Computed values

| compound | symmetry | case | method | remark | result |
|---|---|---|---|---|---|
| Al7BN8 | Cm | Sb incorporated on the B sublattice, an ordered alloy | hybrid DFT (HSE06) | this charge state isn't settled | r_min(Sb–N), charge state q = +2 1.97 Å; Sb off-site displacement, q = +2 0.09 Å; r_min(Sb–N), charge state q = 0 2.07 Å; Sb off-site displacement, q = 0 0.13 Å; r_min(Sb–N), charge state q = -2 2.12 Å; Sb off-site displacement, q = -2 0.24 Å |
| ScAl7N8 | Cm | Sb incorporated on the Sc sublattice, an ordered alloy | hybrid DFT (HSE06) | - | r_min(Sb–N), charge state q = +2 1.96 Å; Sb off-site displacement, q = +2 0.04 Å; r_min(Sb–N), charge state q = 0 2.05 Å; Sb off-site displacement, q = 0 0.10 Å; r_min(Sb–N), charge state q = -1 2.08 Å; Sb off-site displacement, q = -1 0.26 Å |